Calculated properties

orthorhombic Mn2FeNi [No. 25], 4 GPa
functional: r²SCAN
longest distance from Ni to its first shell of neighbours: 2.491 Å
change in volume: -1.301 %